Relaxed structures from a DFT study of the aqueous cleavage of the Si-O bond of Si(OH)3-OH by two HF; 3 further explicit waters, its parts already together

They can include metastable forms and fragments. Learned potentials proposed many of the starting structures.

The reactants' complex (2 F, 12 H, 7 O and 1 Si atoms, singlet), relaxed in B3LYP-D4 in a continuum of water:
22
pbc="F F F"
O 1.401 0.256 -1.068
Si 0.689 0.823 0.284
O -0.19 2.164 -0.003
O -0.283 -0.269 1.005
O 1.962 1.152 1.3
F -0.359 1.598 -2.751
F 3.436 -0.733 2.072
O 0.987 -2.246 2.276
O -2.463 -1.095 -0.486
O -2.355 0.303 -2.733
H 0.974 0.526 -1.905
H -0.373 2.351 -0.944
H 0.144 -1.028 1.499
H 1.786 1.682 2.096
H -2.371 -2.045 -0.659
H 2.91 0.031 1.765
H 0.692 -2.368 3.192
H 1.905 -1.924 2.349
H -1.254 1.035 -2.752
H -1.692 -0.861 0.084
H -3.138 0.877 -2.741
H -2.405 -0.228 -1.879
